DFT (PBEsol) run on Hf₀.₅Zr₀.₅O₂ with the monoclinic P21/c structure and 6.25% cationic substitution by Ce, film constrained in plane to the (001) net of the polar phase, biaxially strained by -3%, own lowest-energy orientation, alloy modeled by one Hf₁₅Zr₁₅Ce₂O₆₄ SQS (remark: not checked against measurements) finished: energy relative to the polar Pca21 film = -30.1 meV per formula unit
r2SCAN meta-GGA run on in-plane diffusion of the Rh self-interstitial at the Σ5 (310)[001] symmetric tilt GB of CsCl-type RhAl (remark: not checked against measurements) finished: segregation energy from the same defect in bulk RhAl (negative if bound) = -6.65 eV
r2SCAN+rVV10 run on one W atom on suspended single-layer 1H-MoSe₂ with a vacancy cluster of one Mo plus three nearest-neighbour Se atoms, cut from the top face, transition-state structure for through-plane migration across the sheet finished: deformation energy of the sheet = 1.41 eV
DFT-LDA run on wurtzite Ga₀.₇₅Sc₀.₂₅N alloyed with Lu at 8.33% of the cation sites, zero stress, single Ga₃₂Sc₁₂Lu₄N₄₈ SQS, lowest-energy unconstrained switching path found, 48 f.u. reversed (remark: not checked against measurements) finished: switching barrier = 80.9 meV per formula unit
r2SCAN+rVV10//rev-vdW-DF2 run on CO adsorbed on Co/Si-terminated CoSi(100) precovered with 15.4 Si per nm², 1.17 nm² cell (remark: the same calculation in rev-vdW-DF2 missed its lab check on clean surfaces; the slab's lower magnetic state isn't used) finished: adsorption energy (negative if bound) = -0.93 eV, change in adsorption energy from the clean surface (positive if weaker) = 1.33 eV
rev-vdW-DF2 run on the reaction Ni(CO)4* → Ni(CO)3* + CO* on Al/Ni-terminated NiAl(110) precovered with 4.3 CO per nm², 0.94 nm² cell (remark: this method missed its lab check on clean surfaces' barriers; an adsorbed state may be short-lived; it may split as it lands) finished: activation barrier from the adsorbed reactant = 0.12 eV
PBEsol on HSE06 geometries run on tetragonal SrTiO3 (space group I4/mcm), Mg on Ti's site, charge -1, spin 1/2, about C1 symmetry (remark: this charge is never the stable one; some of the distortion may be the host's own) finished: net spin on all the Mg atoms = 0.00 electrons, net spin on all the O atoms = 1.06 electrons, net spin on all the Sr atoms = -0.01 electrons, net spin on all the Ti atoms = -0.05 electrons
r2SCAN-D4//ωB97X-D3(BJ) run on the gas-phase reaction HfCl4 + cyclo[NHSiH2NHSiH2] → Hf(cyclo[NSiH2NHSiH2])Cl3 + HCl, second reactant: a molecular model of a silazane ring of two Si; surface modeled: silicon nitride (remark: not checked against measurements; the saddle lies below the separated products; a structure keeps a stray imaginary mode) finished: activation enthalpy at 298 K (from separated reactants, singlet path) = 40.0 kJ/mol
r2SCAN meta-GGA run on amorphous InGaZnO₄, O atom (bonded to 1 In and 2 Ga; 3.35 Å from the defect) at interstitial H (charge +1; as a hydroxyl; nearest metals Ga at 2.4 Å, Ga at 2.5 Å, In at 2.5 Å, In at 2.6 Å and Zn at 3.3 Å) (remark: such values missed their lab check; a learned potential made the glass) finished: quadrupole coupling C_Q of ¹⁷O = 5.11 MHz, field-gradient asymmetry η = 0.44
CCSD(T)//PBE0-D3(BJ) run on gas-phase reaction Al(NH2)3 → Al(NH2)2 + NH2 (remark: not checked against measurements; a structure keeps a stray imaginary mode) finished: bond dissociation enthalpy at 298 K = 446.6 kJ/mol
r2SCAN+rVV10 run on AlN with 25% cation-site B doping in the layered-hexagonal (h-BN-type) phase, layers held planar, unstressed, disorder represented by a single Al₃₆B₁₂N₄₈ quasirandom cell (remark: not checked against measurements) finished: energy relative to the wurtzite phase = 291.1 meV per formula unit
PBE0-D3(BJ)//ωB97X-D3(BJ) run on gas-phase dissociative ionization e⁻ + AuMe(N2) → AuMe + N2⁺ + 2 e⁻ (remark: not checked against measurements) finished: thermochemical threshold energy at 0 K = 16.40 eV